Computed values

## bare Rh(111), surface Rh atom (bonded to 9 Rh, and to C of the adsorbate; 0.1 Å above the adsorbate-free surface's top heavy atom; one of 3 alike) beside reacted COS (split into CO (on Rh) and S (on Rh)), coverage 1.01 per nm²
RPBE ΔSCF on r²SCAN+rVV10 geometries results
remark: its lab check passed, but had no case like this; other products may be lower
Rh 3d5/2 binding energy (referenced to the Fermi level, calibrated to one measured line): 306.90 eV
Rh 3d5/2 binding energy shift relative to the substrate peak: -0.32 eV